Computed values

Ag6CaSi2 in P4/mmm was studied in WC, where its density of states within about 0.2 eV of the Fermi energy equals 0.294 states/eV per atom.
Cu3Au-type Pd3Sn ((001) plane strained biaxially by -3%, remaining dimensions unchanged) was studied in HSE06 hybrid DFT, where its E(ε) − E(0) equals 32.30 meV/atom and its mean in-plane stress (negative in compression) equals -12.50 GPa.